At the optB88-vdW level, Zn_Pt (4-fold site) in Pt₂Si in P31m (sublattice concentration 1/18) (remark: doubtful: it includes the strain energy of another functional's geometry) shows a ΔE_sub of 1.0 eV.